crystal	symmetry	theory	result
monoclinic Ba3PbBi6Se13	P21/m, No. 11	r2SCAN+rVV10	band centre from the valence band top (filled shells, Bi 6s) -10.34 eV; electrons per atom (filled shells, Bi 6p) 2.3; electrons per atom (filled shells, Se 4p) 4.8; band centre from the valence band top (filled shells, Se 4p) -2.07 eV
C12H12CoS	C2	r2SCAN+rVV10	band centre from the valence band top (filled shells, S 3p) -4.27 eV
monoclinic CeBrCl2	P21/m, No. 11	r2SCAN+U	band centre from the valence band top (filled shells, Cl 3p) -2.87 eV
tetragonal ZnGa2Te4 (zinc gallium telluride)	I-42m, No. 121	r2SCAN+rVV10	band centre from the valence band top (filled shells, Te 5s) -11.08 eV; electrons per atom (filled shells, Te 5p) 4.4; band centre from the valence band top (filled shells, Te 5p) -2.54 eV
monoclinic KNa4SnSb3	P21/c, No. 14	r2SCAN+rVV10	band centre from the valence band top (filled shells, Sb 5s) -8.36 eV; electrons per atom (filled shells, Sb 5p) 4.2; band centre from the valence band top (filled shells, Sb 5p) -1.38 eV
Li3LaSb2	P-3m1	r2SCAN meta-GGA	band centre from the valence band top (filled shells, Sb 5p) -1.92 eV
trigonal KCaUBr6	P-31c, No. 163	r2SCAN+U	band centre from the valence band top (filled shells, Br 4p) -3.31 eV
trigonal Cs3AcV2S8	P-3m1, No. 164	r2SCAN+rVV10	band centre from the valence band top (filled shells, V 3d) -2.26 eV; electrons per atom (filled shells, S 3p) 4.7; band centre from the valence band top (filled shells, S 3p) -1.66 eV
triclinic HgAl2Te3S	P1, No. 1	r2SCAN+rVV10	band centre from the valence band top (filled shells, Te 5p) -2.03 eV; electrons per atom (filled shells, S 3p) 4.8; band centre from the valence band top (filled shells, S 3p) -2.93 eV
Cd2GeCl6	P-31m	r2SCAN+rVV10	band centre from the valence band top (filled shells, Cl 3p) -2.68 eV
monoclinic Ag2HgSiSeS3	Cm, No. 8	r2SCAN meta-GGA	band centre from the valence band top (filled shells, Se 4p) -2.84 eV; electrons per atom (filled shells, S 3p) 4.8; band centre from the valence band top (filled shells, S 3p) -3.34 eV
KNaIn2Br8	I-4m2	r2SCAN+rVV10	band centre from the valence band top (filled shells, Br 4p) -0.91 eV
BaGdAgSe2S	Cmcm	r2SCAN+rVV10	band centre from the valence band top (filled shells, Gd 4f) -4.73 eV; electrons per atom (filled shells, Se 4p) 5.0; band centre from the valence band top (filled shells, Se 4p) -1.93 eV; electrons per atom (filled shells, S 3p) 5.0; band centre from the valence band top (filled shells, S 3p) -2.74 eV
Cs2CeAg2Se4	C2/m	r2SCAN+rVV10	band centre from the valence band top (filled shells, Ce 4f) -1.03 eV; electrons per atom (filled shells, Se 4p) 4.8; band centre from the valence band top (filled shells, Se 4p) -2.13 eV
Pt2SnSe6	C2/m	r2SCAN+rVV10	band centre from the valence band top (filled shells, Se 4p) -3.17 eV
orthorhombic CsH2SI	Pmma, No. 51	r2SCAN+rVV10	band centre from the valence band top (filled shells, I 5p) -0.45 eV